DFT results

H2O on the bare surface of amorphous Al2O3, non-dissociative adsorption, θ = 0.90 nm⁻² by r2SCAN+rVV10 (remark: one small patch, and a learned potential made the glass; at best metastable, as a reacted form is lower in r2SCAN+rVV10) → shortest O-Al bond length between adsorbate and surface 1.99 Å, shortest H···O hydrogen-bond distance in O-H···O, adsorbate as donor 2.08 Å, largest adsorption-induced change in O-H bond length 0.021 Å
atomic oxygen on the aluminum-terminated (110) face of γ-TiAl by rev-vdW-DF2 → minimum adsorbate–surface O–Al distance 1.94 Å, minimum adsorbate–surface O–Ti distance 2.07 Å